DFT results

At the r²SCAN ΔSCF on r²SCAN+rVV10 geometries level, a surface Ga atom (bonded to 5 O; 1.8 Å below the surface's top heavy atom) of non-crystalline InGaZnO4 carrying 6.9 OH per nm² of surface (remark: its lab check passed, but had no case like this; one small patch, and a learned potential made the glass; the surface is metastable, as it has a lower form; its calibration, in a metal, may not carry over) shows a Ga 2p3/2 BE (vs. E_vac, one-point calibration to experiment) of 1122.26 eV.